1. ordered Mg0.25Cd0.25Zn0.5 [I4/mmm], on the lattice of MgAuZn2: HSE12 density of states within about 0.2 eV of the Fermi level 0.250 states/eV per atom, mean Fermi velocity 12.30 10⁵ m/s
2. In2Ga2TeSeS2 [Cm]: HSE06+D3(BJ) volume 26.1 Å³ per atom